Sn4SSe3 in Pmmm by SevenNet-0 (machine-learned potential) -> lowest optical phonon at the zone centre (negative if imaginary) -109.5 cm⁻¹
Hg2Mn2SeTe3 in P3m1 by MACE-MPA-0 (machine-learned potential) (remark: not the ground state) -> lowest optical phonon at the zone centre (negative if imaginary) 23.63 cm⁻¹
Mo4TaW3 in Pmmm, under biaxial strain of -1.5% in the (100) plane by PBEsol -> lowest optical phonon at the zone centre (negative if imaginary) 101.5 cm⁻¹
MoNbRu4 in P-6m2 by PET-OMat-S (machine-learned potential) -> lowest optical phonon at the zone centre (negative if imaginary) 91.22 cm⁻¹
CuGaSTe in P-3m1 by rVV10 -> lowest optical phonon at the zone centre (negative if imaginary) 15.53 cm⁻¹
AgF6Se in Fm-3m, in the AgTeF6 lattice by HSE06 -> lowest optical phonon at the zone centre (negative if imaginary) 58.44 cm⁻¹
GaInO7Zn4 in P6_3/mmc, under biaxial strain of +2.4% in the (0001) plane by PBEsol -> lowest optical phonon at the zone centre (negative if imaginary) 26.45 cm⁻¹
AgO2Sb in C2/c by MACE-MPA-0 (machine-learned potential) (remark: doubtful: it relaxed to a cell whose proportions differ from the given one's by over 8%) -> lowest optical phonon at the zone centre (negative if imaginary) 58.04 cm⁻¹
XeF2 in I4/mmm, at 4 GPa by r²SCAN+D3(BJ) -> lowest optical phonon at the zone centre (negative if imaginary) 167.3 cm⁻¹
barium oxide in P6_3mc by r²SCAN+rVV10 -> lowest optical phonon at the zone centre (negative if imaginary) 42.51 cm⁻¹
WCo in Pmma by LDA+SOC -> lowest optical phonon at the zone centre (negative if imaginary) 73.83 cm⁻¹
gadolinium pyrosilicate in C2/m, biaxially strained by +1.5% in the (100) plane, cell otherwise fixed by r2SCAN -> lowest optical phonon at the zone centre (negative if imaginary) 78.86 cm⁻¹
Al2O3 in P63/mmc, at 12 GPa by PBEsol -> lowest optical phonon at the zone centre (negative if imaginary) 160.5 cm⁻¹, mean lattice thermal conductivity at 300 K 26.16 W/(m K), lattice thermal conductivity across the c axis at 300 K 25.51 W/(m K), lattice thermal conductivity along the c axis at 300 K 27.46 W/(m K), mean lattice thermal conductivity at 300 K with a single isotope of each element 26.19 W/(m K); vs experimental value: Al2O3 (R-3c) at ambient pressure: thermal conductivity 29 W/(m K) (99% alumina); Al2O3 (corundum, R-3c) at ambient pressure: thermal conductivity 0.3 W/(cm K) (in the basal plane, 298 K); Al2O3 (sapphire, R-3c) at ambient pressure: thermal conductivity 40 W/(m K) (single crystal, along c, 298 K)
GeHf2 in I4/mcm by BEEF-vdW -> lowest optical phonon at the zone centre (negative if imaginary) 90.89 cm⁻¹
Ba2Rh in P-3m1, in the Ba2Au lattice by SOGGA -> lowest optical phonon at the zone centre (negative if imaginary) 36.12 cm⁻¹
CaLaPt in Cmcm by r2SCAN -> lowest optical phonon at the zone centre (negative if imaginary) 34.77 cm⁻¹